hybrid DFT (HSE06) run on Mo3W5 (Pmm2) finished: E_f = 0.12 eV atom⁻¹
DFT (PBEsol) run on BaYTe2F (P4/mmm) (remark: without LO-TO splitting) finished: highest-frequency Γ mode without LO–TO splitting = 391 1/cm